Q: What does GGA-PBEsol give for ZrN [Fm-3m] (under a constant hydrostatic pressure of 4 GPa, in tension along [100], other stresses relaxed, stress and strain counted from the hydrostatic state) (remark: past the first instability in r2SCAN)?
A: The tensile Cauchy stress σ at a strain of 10% is 33.5 GPa, the tensile Cauchy stress σ at a strain of 12.5% is 34.6 GPa, the tensile Cauchy stress σ at a strain of 15% is 34.1 GPa and the tensile Cauchy stress σ at a strain of 17.5% is 33.1 GPa.

Q: What does optB88-vdW give for P [Cmce] (black-P-type (axes a < c < b), uniaxial tensile stress along [010])?
A: The tensile Cauchy stress σ at a strain of 1% is 0.43 GPa, the tensile Cauchy stress σ at a strain of 2.5% is 0.97 GPa and the tensile Cauchy stress σ at a strain of 5% is 1.60 GPa.

Task: estimate the RPBE result for NbN [Fm3̄m] (uniaxial tension along [100] superimposed on a constant hydrostatic pressure of 4 GPa, other stress components relaxed, stress and strain relative to the hydrostatic state) (remark: in r2SCAN the structure is unstable, or nearly so, even before it's strained).
Answer: tensile Cauchy stress σ at a strain of 15% 27.7 GPa and tensile Cauchy stress σ at a strain of 17.5% 27.0 GPa

Q: What does r²SCAN give for Ni₃Si [Pm3̄m] (L12, pulled along [100], free to relax laterally and in shear) (remark: run without spin, though a magnetic state lies lower at the highest stress; past the first instability in r2SCAN)?
A: The tensile Cauchy stress σ at a strain of 20% is 39.5 GPa, the tensile Cauchy stress σ at a strain of 22.5% is 41.5 GPa, the tensile Cauchy stress σ at a strain of 25% is 43.0 GPa, the tensile Cauchy stress σ at a strain of 27.5% is 43.5 GPa, the tensile Cauchy stress σ at a strain of 30% is 43.6 GPa and the tensile Cauchy stress σ at a strain of 32.5% is 43.4 GPa.

Task: estimate the RPBE result for an ordered alloy with Y on 1 of 8 In sites in InP [F-43m] (neutral In7YP8 cell of symmetry F-43m, in tension along [111], other stresses relaxed).
Answer: tensile Cauchy stress σ at a strain of 1% 0.78 GPa, tensile Cauchy stress σ at a strain of 2.5% 1.96 GPa, tensile Cauchy stress σ at a strain of 5% 3.84 GPa, tensile Cauchy stress σ at a strain of 7.5% 5.56 GPa, tensile Cauchy stress σ at a strain of 10% 6.97 GPa and tensile Cauchy stress σ at a strain of 12.5% 7.92 GPa

Task: estimate the r²SCAN result for NbAl₃ [I4/mmm] (D022 lattice held at a constant hydrostatic pressure of 4 GPa and strained in tension along [001], other stresses relaxed, stress and strain counted from the state at pressure).
Answer: tensile Cauchy stress σ at a strain of 1% 2.96 GPa, tensile Cauchy stress σ at a strain of 2.5% 7.20 GPa, tensile Cauchy stress σ at a strain of 5% 13.7 GPa, tensile Cauchy stress σ at a strain of 7.5% 19.4 GPa, tensile Cauchy stress σ at a strain of 10% 24.3 GPa and tensile Cauchy stress σ at a strain of 12.5% 28.3 GPa

Task: estimate the RPBE result for Al3Sc [Pm-3m] (L12 structure, in tension along [221], other stresses relaxed).
Answer: tensile Cauchy stress σ at a strain of 15% 9.98 GPa, tensile Cauchy stress σ at a strain of 17.5% 10.3 GPa, tensile Cauchy stress σ at a strain of 20% 10.2 GPa and tensile Cauchy stress σ at a strain of 22.5% 3.22 GPa

Q: What does r²SCAN give for InAs [F4̄3m] (one-dimensional strain normal to (111), laterally clamped)?
A: The tensile Cauchy stress σ at a strain of 18% is 9.68 GPa.

Task: estimate the GGA-PBEsol result for BN [P6₃mc] (B4 structure, tensile axis ∥ [0001], uniaxial stress state).
Answer: tensile Cauchy stress σ at a strain of 11.2% 59.2 GPa and tensile Cauchy stress σ at a strain of 12.5% 49.9 GPa

Task: estimate the rev-vdW-DF2 result for GaS [P6₃/mmc] (structure type β-GaS, tensile axis ∥ [0001], other σ_ij = 0).
Answer: tensile Cauchy stress σ at a strain of 8.1% 1.24 GPa, tensile Cauchy stress σ at a strain of 8.6% 1.25 GPa, tensile Cauchy stress σ at a strain of 10% 1.22 GPa and tensile Cauchy stress σ at a strain of 12.5% 1.20 GPa

Task: estimate the GGA-PBEsol result for an ordered substitutional alloy with Ga occupying 1/16 of the Mo sites in Mo [Im3̄m] (Mo₁₅Ga (Pm-3m), neutral cell, [100] uniaxial tension with lateral and shear stresses relaxed).
Answer: tensile Cauchy stress σ at a strain of 1% 3.26 GPa, tensile Cauchy stress σ at a strain of 2.5% 7.82 GPa, tensile Cauchy stress σ at a strain of 5% 14.5 GPa, tensile Cauchy stress σ at a strain of 7.5% 19.9 GPa, tensile Cauchy stress σ at a strain of 10% 23.4 GPa and tensile Cauchy stress σ at a strain of 12.5% 24.6 GPa

Q: What does r²SCAN give for PtAl₂ [Fm3̄m] (fluorite lattice, [111] tensile loading under constant 4 GPa hydrostatic confinement, all other strains free to relax, stress and strain as increments from the hydrostatic preload) (remark: past the first instability in r2SCAN)?
A: The tensile Cauchy stress σ at a strain of 15% is 14.6 GPa, the tensile Cauchy stress σ at a strain of 17.5% is 16.1 GPa, the tensile Cauchy stress σ at a strain of 20% is 17.0 GPa, the tensile Cauchy stress σ at a strain of 22.5% is 18.4 GPa, the tensile Cauchy stress σ at a strain of 25% is 19.8 GPa and the tensile Cauchy stress σ at a strain of 27.5% is 20.9 GPa.

Q: What does r²SCAN give for SiC [F-43m] (in tension along [221], other stresses relaxed)?
A: The tensile Cauchy stress σ at a strain of 15% is 49.1 GPa, the tensile Cauchy stress σ at a strain of 17.5% is 49.4 GPa, the tensile Cauchy stress σ at a strain of 18.1% is 49.2 GPa, the tensile Cauchy stress σ at a strain of 18.8% is 48.2 GPa and the tensile Cauchy stress σ at a strain of 20% is 45.8 GPa.

Q: What does RPBE give for KTaO3 [Pm-3m] (cubic perovskite structure, in tension along [110], other stresses relaxed) (remark: past the first instability in r2SCAN)?
A: The tensile Cauchy stress σ at a strain of 15% is 33.3 GPa, the tensile Cauchy stress σ at a strain of 17.5% is 37.3 GPa, the tensile Cauchy stress σ at a strain of 20% is 40.8 GPa, the tensile Cauchy stress σ at a strain of 22.5% is 43.7 GPa, the tensile Cauchy stress σ at a strain of 25% is 46.2 GPa and the tensile Cauchy stress σ at a strain of 27.5% is 48.1 GPa.

Q: What does RPBE give for TiAl [P4/mmm] (L1_0 phase strained along the normal of (001) with the in-plane dimensions held fixed) (remark: past the first instability in r2SCAN)?
A: The tensile Cauchy stress σ at a strain of 42% is 24.2 GPa.

Task: estimate the RPBE result for Ru [Fm3̄m] (tensile loading in the [110] direction, uniaxial stress state).
Answer: tensile Cauchy stress σ at a strain of 1% 4.38 GPa and tensile Cauchy stress σ at a strain of 2.5% 10.2 GPa